We ran r2SCAN+rVV10 on a substitutional Bi impurity at the Ga site (BiGa) in zinc blende GaSb and found that its QTAIM charge of the Bi atom with the defect in the +2 charge state is 0.18 e, its QTAIM charge of the Bi atom with the defect in the +1 charge state is 0.24 e and its QTAIM charge of the Bi atom with the defect in the 0 charge state is 0.32 e.